Calculated properties

Calculations on GaN (P63mc) with Si on 1.39% of the N sites (6.1×10²⁰ cm⁻³) (periodic array of neutral dopants, at the undoped r2SCAN lattice, no spin-orbit coupling) with TASK on r2SCAN geometries (remark: not checked against measurements) yield a total magnetization per dopant atom of 1 μB, a magnetisation projected onto the Si atom of 0.20 μB and a magnetic moment on the nearest neighbors of Si of 0.14 μB.
With r2SCAN, we obtain for 3C-SiC (F-43m) at a substitutional Al doping level of 4.5×10²⁰/cm³ (0.926% of C sites) (periodic array of neutral dopants, at the undoped r2SCAN lattice, no spin-orbit coupling) (remark: not checked against measurements) a total magnetization per dopant atom of 1 μB, a magnetisation projected onto the Al atom of 0.13 μB and a magnetic moment on the nearest neighbors of Al of 0.19 μB.